Formula, Space group, System, experiment, Method, Remark, Result
FeCo4In5, P4/mmm, -, -, r²SCAN, doubtful, heat of formation 0.19 eV per atom
Bi2CdSrRb2, #115, -, -, HSE, -, me* 0.08 mₑ
Hf3GeN2, P63/mmc, -, -, GGA-PBEsol, -, cell volume per atom 13.6 Å³ per atom
NiCr3N, #115, -, -, r²SCAN, -, bulk modulus 280 GPa
magnesium orthogermanate (Mg2GeO4), #122, +3% biaxial strain in the (001) plane, "Mg2GeO4 (spinel, Fd-3m): optical gap 5.1 eV (film, spectroscopic ellipsometry)", optB88-vdW, -, computed direct band gap 3.245 eV
SnHg2Cu4GeSe8, #38, -, -, r2SCANh, -, computed direct band gap 0.297 eV
MgMn3Hg2Te6, C2, -, -, PET-OMat-S (machine-learned potential), -, G_Hill 12.30 GPa; VRH-averaged elastic modulus E 33.09 GPa; Poisson's ratio (Voigt–Reuss–Hill average) 0.345; aggregate compressional wave velocity VP 3.063 km s⁻¹; transverse sound velocity vt of the polycrystalline aggregate 1.489 km s⁻¹; Debye temperature from elastic constants 154.0 K
Ga2Fe5Si, #139, -0.75% biaxial strain in the (001) plane, -, PBEsol+DMFT, -, computed electronic band gap 0.00 eV